Crystal & System & Functional & Remark & Result \\
\hline
amorphous In-Ga-Zn oxide (In:Ga:Zn = 5:1:6) & Zn atom (bonded to 3 O and 1 H; to 4 O without the defect; 1.68 Å from the defect) at an O vacancy holding two H (charge +2; as one H on metal and a hydroxyl; the missing O was bonded to 1 In, 1 Ga and 1 Zn; nearest metals Zn at 1.7 Å, Ga at 2.0 Å, In at 2.8 Å, Zn at 3.3 Å and Zn at 3.3 Å) & LAK on r2SCAN geometries & such values missed their lab check; a learned potential made the glass & electric quadrupole interaction constant C_Q(⁶⁷Zn) -18.7 MHz \\
amorphous form of InGaZnO$_{4}$ & Zn atom (bonded to 5 O; 3.62 Å from the defect) at an O vacancy (charge +2; the missing O was bonded to 3 In and 1 Ga; nearest metals In at 2.2 Å, Ga at 2.4 Å, In at 2.4 Å, In at 2.6 Å and Ga at 3.4 Å) & r²SCAN & such values missed their lab check; a learned potential made the glass & electric quadrupole interaction constant C_Q(⁶⁷Zn) 37.9 MHz; η$_{Q}$ 0.25 \\
amorphous multicomponent oxide with In, Ga and Zn cations in a mole ratio of 1:3:6 & Zn atom (bonded to 4 O at 1.94 to 2.06 Å), defect-free, quenched sample 1 & r²SCAN & such values missed their lab check; a learned potential made the glass & electric quadrupole interaction constant C_Q(⁶⁷Zn) -18.8 MHz; η$_{Q}$ 0.32 \\
amorphous multicomponent oxide with In, Ga and Zn cations in a mole ratio of 1:1:2 & Zn atom (bonded to 4 O; 3.26 Å from the defect) at interstitial H (charge -1; as H on metal; nearest metals In at 1.8 Å, In at 1.9 Å, Zn at 2.2 Å, Zn at 2.9 Å and Zn at 3.2 Å) & HSE06 on r2SCAN geometries & such values missed their lab check; a learned potential made the glass; usually not the lowest form at this charge; includes a lasting rearrangement of the glass & electric quadrupole interaction constant C_Q(⁶⁷Zn) 20.5 MHz \\
indium zinc oxide (amorphous, 1 In per 3 Zn) & Zn atom (bonded to 4 O; 3.17 Å from the defect) at an O vacancy (charge +2; the missing O was bonded to 1 In and 3 Zn; nearest metals In at 2.1 Å, Zn at 2.3 Å, Zn at 2.7 Å, Zn at 3.1 Å and Zn at 3.2 Å) & r²SCAN & such values missed their lab check; a learned potential made the glass & electric quadrupole interaction constant C_Q(⁶⁷Zn) -29.8 MHz; η$_{Q}$ 0.39 \\
amorphous multicomponent oxide with In, Ga and Zn cations in a mole ratio of 5:1:3 & Zn atom (bonded to 4 O at 1.92 to 2.10 Å), defect-free, quenched sample 2 & r²SCAN & such values missed their lab check; a learned potential made the glass & electric quadrupole interaction constant C_Q(⁶⁷Zn) 24.6 MHz; η$_{Q}$ 0.74 \\
amorphous multicomponent oxide with In, Ga and Zn cations in a mole ratio of 1:1:4 & Zn atom (neighbours O at 1.96, 1.98, 2.06 and 2.06 Å; nearest metal Zn at 3.08 Å; 2.13 Å from the defect) at an O vacancy (charge +2; the missing O was bonded to 1 In, 1 Ga and 2 Zn; nearest metals Zn at 1.7 Å, Zn at 2.1 Å, Ga at 2.3 Å, In at 2.7 Å and Zn at 3.1 Å) & r²SCAN & such values missed their lab check; a learned potential made the glass & electric quadrupole interaction constant C_Q(⁶⁷Zn) 26.0 MHz; η$_{Q}$ 0.21 \\
indium zinc oxide (amorphous, 1 In per 5 Zn) & Zn atom (with a share of the trapped electrons; neighbours O at 1.95, 1.97 and 1.99 Å; nearest metal Zn at 2.63 Å; 2.49 Å from the defect) at interstitial H (charge -1; as a hydroxyl; nearest metals Zn at 2.4 Å, Zn at 2.5 Å, Zn at 2.5 Å, Zn at 2.6 Å and Zn at 2.7 Å) & LAK on r2SCAN geometries & such values missed their lab check; a learned potential made the glass; metals trap two of the electrons, and in HSE06 such forms are almost never as stable as charge +1; includes a lasting rearrangement of the glass; the sign means little, as η is near 1 & electric quadrupole interaction constant C_Q(⁶⁷Zn) 7.8 MHz; η$_{Q}$ 0.89 \\